Ge3TeSeS4, sheet, on the lattice of Sn3TeSeS4 / DFT-r2SCAN (remark: doubtful) / hole mass (harmonic mean over directions) 5.320 m_e